DFT results

We ran PBEsol on HSE06 geometries on the complex formed by phosphorus incorporated on the silicon sublattice and magnesium incorporated on the silicon sublattice in β-N4Si3 (charge 0, spin 1/2, about C1 symmetry, nucleus: N with 1 P at 1.69 Å and 2 Si at 1.78 Å, 2.9 Å from the atom with the most spin) and found that its isotropic part of the nitrogen-14 hyperfine tensor is 1.81 MHz, its ¹⁴N dipolar HFCC A_dip (A∥ = A_iso + 2A_dip) is 2.29 MHz, its CQ(¹⁴N) is -2.53 MHz and its ∫(ρ↑ − ρ↓) dV over the atom's Voronoi cell is 0.041 electrons.
We ran HSE06 on Se on N's site in wurtzite AlN (P63mc) (charge 0, spin 1/2, about Cs symmetry, nucleus: N with 4 Al at 1.85 to 1.90 Å, 3.25 Å from the atom with the most spin) and found that its isotropic part of the nitrogen-14 hyperfine tensor is 32.0 MHz, its ¹⁴N dipolar HFCC A_dip (A∥ = A_iso + 2A_dip) is 2.10 MHz, its CQ(¹⁴N) is -0.24 MHz, its EFG asymmetry parameter η is 0.45, its ∫(ρ↑ − ρ↓) dV over the atom's Voronoi cell is 0.059 electrons and its local s-channel spin population (PAW-sphere projection) is 0.010 electrons.
When the complex formed by a gallium vacancy defect and zinc incorporated on the gallium sublattice in hexagonal GaN (charge -1, spin 3/2, about C1 symmetry, nucleus: N with 3 Ga at 1.93 Å, 3.6 Å from the atom with the most spin) is calculated with DD-PBE0 on HSE06 geometries, the isotropic part of the nitrogen-14 hyperfine tensor is 10.8 MHz, the ¹⁴N dipolar HFCC A_dip (A∥ = A_iso + 2A_dip) is 12.2 MHz, the CQ(¹⁴N) is 3.84 MHz and the ∫(ρ↑ − ρ↓) dV over the atom's Voronoi cell is 0.798 electrons.
When the complex formed by hydrogen in an interstitial position and sulfur incorporated on the nitrogen sublattice in cubic BN (F-43m) (charge +1, spin 1/2, about Cs symmetry, nucleus: N with 4 B at 1.52 to 1.58 Å, 3.92 Å from the atom with the most spin) is calculated with r²SCAN on HSE06 geometries (remark: this charge is never the stable one; in a test radical the isotropic part was over 25% off the all-electron value), the isotropic part of the nitrogen-14 hyperfine tensor is 9.01 MHz and the ¹⁴N dipolar HFCC A_dip (A∥ = A_iso + 2A_dip) is 0.72 MHz.
When Ca on Hf's site next to N on O's site in monoclinic HfO2 (P21/c) (charge +1, spin 1, on the O site with 3 Hf at a mean 2.08 Å, about C1 symmetry, nucleus: N with 1 O at 1.26 Å, 2 Hf at 2.30 to 2.93 Å and 1 Ca at 2.37 Å, part of the defect and with the most spin) is calculated with r²SCAN on HSE06 geometries (remark: in a test radical the isotropic part was over 25% off the all-electron value), the isotropic part of the nitrogen-14 hyperfine tensor is 42.0 MHz and the ¹⁴N dipolar HFCC A_dip (A∥ = A_iso + 2A_dip) is -19.1 MHz.
We ran r²SCAN on HSE06 geometries on the complex formed by nitrogen incorporated on the oxygen sublattice and hafnium incorporated on the aluminum sublattice in theta-Al2O3 (C2/m) (charge -1, spin 1/2, on the Al site with 6 O at a mean 1.93 Å and the O site with 4 Al at a mean 1.93 Å, about Cs symmetry, nucleus: N with 3 Al at 1.80 to 1.95 Å and 1 Hf at 2.02 Å, part of the defect, 2.02 Å from the atom with the most spin) (remark: in a test radical the isotropic part was over 25% off the all-electron value) and found that its isotropic part of the nitrogen-14 hyperfine tensor is 0.67 MHz and its ¹⁴N dipolar HFCC A_dip (A∥ = A_iso + 2A_dip) is 0.24 MHz.
We ran r²SCAN on HSE06 geometries on the complex formed by nitrogen incorporated on the oxygen sublattice and aluminum incorporated on the titanium sublattice in anatase O2Ti (I41/amd) (charge +1, spin 1/2, about Cs symmetry, nucleus: N with 1 O at 1.33 Å, 1 Al at 1.88 Å and 1 Ti at 1.95 Å, part of the defect and with the most spin) (remark: in a test radical the isotropic part was over 25% off the all-electron value) and found that its isotropic part of the nitrogen-14 hyperfine tensor is 43.8 MHz and its ¹⁴N dipolar HFCC A_dip (A∥ = A_iso + 2A_dip) is 34.2 MHz.
We ran PBEsol on HSE06 geometries on the complex formed by an indium vacancy defect and nitrogen incorporated on the oxygen sublattice in bixbyite In2O3 (Ia-3) (charge 0, spin 1, on the In site with 6 O at a mean 2.19 Å, about C1 symmetry, nucleus: N with 1 O at 1.24 Å and 2 In at 2.50 to 2.54 Å, part of the defect and with the most spin) and found that its isotropic part of the nitrogen-14 hyperfine tensor is 14.8 MHz, its ¹⁴N dipolar HFCC A_dip (A∥ = A_iso + 2A_dip) is -14.6 MHz, its CQ(¹⁴N) is 1.74 MHz and its ∫(ρ↑ − ρ↓) dV over the atom's Voronoi cell is 1.109 electrons.
When the complex formed by an indium vacancy defect and nitrogen incorporated on the oxygen sublattice in monoclinic InGaZnO4 (indium gallium zinc oxide) (P2/m) (Ga and Zn ordered in rows, charge -1, spin 1/2, on the In site with 6 O at a mean 2.19 Å and the O site with 1 Ga and 3 In at a mean 2.15 Å, about C1 symmetry, nucleus: N with 1 O at 1.35 Å, 1 Ga at 2.00 Å and 1 In at 2.23 Å, part of the defect and with the most spin) is calculated with r²SCAN on HSE06 geometries (remark: this charge is never the stable one; in a test radical the isotropic part was over 25% off the all-electron value), the isotropic part of the nitrogen-14 hyperfine tensor is 56.6 MHz and the ¹⁴N dipolar HFCC A_dip (A∥ = A_iso + 2A_dip) is 36.3 MHz.
We ran HSE06 on N on C's site next to S on C's site in C (Fd-3m) (charge 0, spin 1/2, about Cs symmetry, nucleus: N with 3 C at 1.44 to 1.45 Å, part of the defect, 2.13 Å from the atom with the most spin) (remark: this charge is never the stable one) and found that its isotropic part of the nitrogen-14 hyperfine tensor is 0.44 MHz, its ¹⁴N dipolar HFCC A_dip (A∥ = A_iso + 2A_dip) is 0.61 MHz, its CQ(¹⁴N) is -8.56 MHz, its EFG asymmetry parameter η is 0.02, its ∫(ρ↑ − ρ↓) dV over the atom's Voronoi cell is 0.017 electrons and its site-projected net spin of p character (PAW sphere) is 0.007 electrons.
When the complex formed by nitrogen incorporated on the oxygen sublattice and nitrogen incorporated on the oxygen sublattice in cubic MgO (magnesium oxide) (Fm-3m) (charge +2, spin 1, about D2h symmetry, nucleus: N with 1 N at 1.30 Å and 4 Mg at 2.03 to 2.32 Å, part of the defect and with the most spin, mean of 2 alike) is calculated with PBEsol on HSE06 geometries, the isotropic part of the nitrogen-14 hyperfine tensor is 5.01 MHz, the ¹⁴N dipolar HFCC A_dip (A∥ = A_iso + 2A_dip) is -10.6 MHz, the CQ(¹⁴N) is 1.79 MHz and the ∫(ρ↑ − ρ↓) dV over the atom's Voronoi cell is 0.809 electrons.
When N on O's site next to N on O's site in hexagonal La2O3 (P-3m1) (charge -1, spin 1/2, on the O site with 6 La at a mean 2.73 Å and the O site with 4 La at a mean 2.39 Å, about Cs symmetry, nucleus: N with 4 La at 2.34 to 2.39 Å, part of the defect, 3.12 Å from the atom with the most spin) is calculated with DD-PBE0 on HSE06 geometries (remark: this charge is never the stable one), the isotropic part of the nitrogen-14 hyperfine tensor is 2.87 MHz, the ¹⁴N dipolar HFCC A_dip (A∥ = A_iso + 2A_dip) is 2.99 MHz, the CQ(¹⁴N) is 0.80 MHz and the ∫(ρ↑ − ρ↓) dV over the atom's Voronoi cell is 0.058 electrons.